DFT results

Formula & Space group & Theory & Minimum vertical band gap from one-shot GW with spin-orbit coupling [eV] & Lowest direct bandgap relative to the fundamental bandgap (one-shot GW with spin-orbit interaction) [eV] \\
\hline
Li$_{2}$MoO$_{4}$ & Fd-3m, #227 & G₀W₀@r2SCAN (with r2SCAN's spin-orbit coupling added) & 6.69 & 0.06 \\